First-principles data

With rev-vdW-DF2, we obtain for SiNH6F (space group R3m) a CBM effective mass of 0.62 m0.

Calculations on Bi2Te2ICl (space group P3m1, trigonal) with r2SCAN+D3(BJ) yield a CBM effective mass of 0.26 m0.

With r²SCAN, we obtain for WMoO6 (space group R3m, rhombohedral) (-1.5% (0001) biaxial strain) a CBM effective mass of 0.77 m0.

Calculations on CuAgZnBr4 (space group P1, triclinic) (P1 ordered phase, 67% dissimilar pairs) with LDA yield a CBM effective mass of 0.24 m0.

With r2SCAN+D4, we obtain for C2F3N (space group Cmc21, orthorhombic) (at 3 GPa) a CBM effective mass of 1.98 m0.

With LDA, we obtain for C22H24S2 (space group P-1, triclinic) (at 0.5 GPa) (remark: doubtful) a CBM effective mass of 5.95 m0.

Calculations on HgP2 (space group R3m, rhombohedral) with rev-vdW-DF2 (remark: doubtful) yield a CBM effective mass of 0.13 m0.

Calculations on CHF3 (space group P63, hexagonal) (at 3 GPa) with r2SCAN+D3(BJ) yield a CBM effective mass of 2.57 m0.

With HSE, we obtain for γ-tungstia (remark: doubtful: the result may have an error that comes from the set-up or the analysis) a CBM effective mass of 0.42 m0. Experimentally, it has an electron mass of 0.9 m_e (298 K, approximate value).

With HSE, we obtain for tetragonal perovskite potassium metaniobate (-2% (110) biaxial strain) a CBM effective mass of 0.42 m0.

With HSE, we obtain for TlNiGaF6 (space group P312) a CBM effective mass of 2.97 m0.

Calculations on TlNa4Cl5 (space group Immm) with GGA-PBEsol yield a CBM effective mass of 1.02 m0.

With r²SCAN, we obtain for Pb2AlNbO6 (space group Fm-3m, cubic) (uniaxially strained by +2.4% along [110]) (remark: doubtful) a CBM effective mass of 0.64 m0.

Calculations on Cs2AlInC4O12 (space group P-1, triclinic) (at the lattice parameters of Cs2AlGaC4O12) with rMS-RPBEl (remark: doubtful) yield a CBM effective mass of 1.22 m0.

Calculations on K2Al2S3Te (space group C2, monoclinic) with PBEsol+D3(BJ) yield a CBM effective mass of 0.30 m0.

With TASK, we obtain for Sr2CaBi2 (space group Cmc21, orthorhombic) a CBM effective mass of 0.35 m0.

With GLLB-SC, we obtain for Cd3GeS3Te (space group Amm2) (-1.5% biaxial strain in the (001) plane) a CBM effective mass of 0.45 m0.

Calculations on AgZn2AlTe4 (space group I-42m, tetragonal) with r²SCAN yield a CBM effective mass of 0.13 m0.

With MVS, we obtain for Ga4B3P7 (space group R3, rhombohedral) a CBM effective mass of 0.32 m0.

Calculations on Ca2USb2O10 (space group C2/m) with PBEsol+U yield a CBM effective mass of 0.76 m0.

Calculations on SrPbSn2O6 (space group I-42m, tetragonal) (+3% (100) biaxial strain) with r²SCAN yield a CBM effective mass of 0.40 m0.

With vdW-DF-cx, we obtain for SnZnSe2 (space group P3m1, trigonal) a CBM effective mass of 0.11 m0.

Calculations on HfZrO4 (space group P4/nmm) with GGA-PBEsol yield a CBM effective mass of 0.85 m0.

Calculations on distrontium diborate (Sr2B2O5) (space group Immm, orthorhombic) with LDA yield a CBM effective mass of 0.53 m0.